DFT results

r²SCAN gives Ir [Fm-3m] (in hydrostatic tension) (remark: past the first instability in r2SCAN) a minimum Christoffel stiffness over all directions and polarisations (8% mean linear strain) of 95.3 GPa and a minimum Christoffel stiffness over all directions and polarisations (10% mean linear strain) of 69.4 GPa.

r2SCAN-D4/SMD//B3LYP-D4 with no outer waters predicts that the conversion of singlet octahedral [AlF4(H2O)2]⁻ to singlet trigonal bipyramidal [AlF4(H2O)]⁻ in aqueous solution (atom balance closed with H2O(liq)) (remark: not checked against measurements) has a standard Gibbs free energy change at 25 °C of -9.1 kJ mol⁻¹.

ωB97M-V//ωB97X-D3(BJ) predicts that gaseous RuS (name: ruthenium monosulfide) (remark: a ground state's spin is unsure) has an energy change of the cation on relaxation from the neutral geometry of -0.02 eV.

HSE06-D3(BJ) on r2SCAN+rVV10 geometries predicts that a bilayer of WSSe (S-W-Se from the bottom) on MoSe2 midway between AbA BcB and AbA CaC stacking (stacking order: bottom → top, anions: uppercase, in-plane lattices: strained to match) (remark: not checked against measurements; sensitive to the layer spacing, which this method didn't relax) has a ΔE relative to AbA BcB stacking of 32.42 meV per unit cell.

ωB97M-V//r2SCAN+rVV10 gives the etch reaction MgCl2(s) + Hacac(g) → MgCl(acac)(g) + HCl(g) of MgCl2(s) [R-3m] (remark: only r2SCAN+rVV10 has a lab check's verdict) an overall energy of reaction per atom etched of 1.99 eV.

optB88-vdW//r2SCAN+rVV10 predicts that the reaction [I]* + Ru(EtCp)2 → EtCp* + [I]Ru(EtCp) (Ru(EtCp)2 = bis(ethylcyclopentadienyl)ruthenium) at a full inhibitor layer of iodoethane (bound by EtI → C2H4* + I* + ½ H2; 2.5 per nm²) on bare ruthenium(0001) (1.57 nm² surface unit cell) (remark: not checked against measurements) has a reaction energy between isolated reactants and isolated products of 3.01 eV.

r2SCAN+rVV10 gives the Ni(111)/Pca2_1-ZrO2(111)/Ni(111) junction in short circuit (6 cation planes thick, fcc Ni strained to fit the film, abrupt single-domain model, polarization counted from cubic fluorite, at the interface that the polarization points toward) (remark: not checked against measurements) an interplanar distance from the film's interfacial cation layer to the nearest electrode plane of 2.59 angstrom, a buckling of the interfacial electrode plane of 0.28 angstrom, an area-normalized Bader charge of the adjacent half-electrode of -0.55 e/nm², a mean magnetic moment in the electrode's first plane of 0.66 μB, a mean QTAIM charge of the outermost O atoms in the film of -1.29 e and a maximum height of the film's O atoms above its outermost cation plane of 0.92 angstrom.

r²SCAN gives a Zn atom (neighbours O at 1.92, 1.98 and 2.00 Å; H at 1.68 Å; nearest metal In at 2.79 Å; 1.68 Å from the defect) at interstitial H (charge -1; as H on metal; nearest metals Zn at 1.7 Å, In at 1.9 Å, Zn at 2.5 Å, Ga at 3.0 Å and In at 3.1 Å) in amorphous In-Ga-Zn oxide (In:Ga:Zn = 3:1:1) (remark: such values missed their lab check; a learned potential made the glass; usually not the lowest form at this charge; the sign means little, as η is near 1) a QCC C_Q for Zn-67 of 12.6 MHz and a quadrupole asymmetry parameter η of 0.96.

r²SCAN gives an O atom (bonded to 1 In, 1 Ga and 2 Zn at 1.84 to 2.42 Å) in InGaZnO4 (amorphous) (melt-quench model no. 8, without defects) (remark: such values missed their lab check; a learned potential made the glass) a ¹⁷O quadrupolar coupling constant C_Q of 3.81 MHz and a quadrupole asymmetry parameter η of 0.37.

PBEsol + Landauer transport gives the bcc Mo(110) / 7.2 Cl atoms per nm² / hcp Ru(0001) junction (stack order bottom → top, 14:15 coincidence-lattice match, strained by at most 1.4%, twist angle 11° between consecutive crystals' close-packed rows) (remark: the same calculation in r2SCAN missed its lab check on sharp joins of pure metals; an idealized interface; a lower structure may exist) a specific resistance of 1.52 fΩ m², an average electron reflection coefficient, incident from the bottom Mo of 63.2 %, a 1 − T̄ for electrons incident from the upper Ru (T̄ = mean transmission probability) of 72.9 % and a conductance per area from the Landauer formula of 0.4491 ×10¹⁵ S/m².

GGA-PBEsol gives CaCo2Si2 [I4/mmm] (r2SCAN structure) a vF (Fermi-surface average) of 5.06 ×10⁵ m/s.

optB88-vdW//r2SCAN+rVV10 gives (1-ethyl-1,4-cyclohexadiene)(ethylbenzene)ruthenium adsorbed on a full inhibitor layer of acetic acid (bound by AcOH → C2H3O2* + ½ H2; 5.6 per nm²), less one molecule per cell, on clean (100)-oriented TiN surface (1.78 nm² surface unit cell) (remark: not checked against measurements) a molecular adsorption energy, E(surface + molecule) − E(surface) − E(molecule) of -1.33 eV.